Computed values

compound	case	functional	remark	result
zinc-blende gallium arsenide	Mg-B pair (Mg_{Ga}–B_{Ga}), charge -1, Cs symmetry, local vibrational mode: the highest of 6	RPBE at r2SCAN's lattice	-	harmonic vibrational frequency (64-site supercell, single k-point) 555 cm⁻¹
α-cristobalite SiO2(101) with 4.9 Cl per nm²	one impact of a neutral 25 eV Ar atom, incident along the normal, on a line that passes 1.52 Å from Cl 1.5 Å above the top and 1.48 Å from Si 0.5 Å below the top, slab at 0 K	r2SCAN molecular dynamics	one trajectory, not a mean	largest kinetic energy acquired by a recoiling Cl atom of the target 6.13 eV
amorphous 1:2:1 indium-gallium-zinc oxide	O atom (bonded to 1 In, 1 Ga and 1 Zn; 2.75 Å from the defect) at an O vacancy holding one H (charge +1; as H on metal; the missing O was bonded to 1 In and 2 Ga; nearest metals Ga at 1.8 Å, In at 2.3 Å, Zn at 2.8 Å, Zn at 2.8 Å and Zn at 3.1 Å)	LAK on r2SCAN geometries	such values missed their lab check; a learned potential made the glass	¹⁷O quadrupole coupling constant (C_Q) 4.90 MHz
single nickel adatom on silver (111) subjected to 3% in-plane biaxial compression	-	r2SCAN+rVV10	not checked against measurements	adatom migration barrier for hopping in the most favorable direction 0.054 eV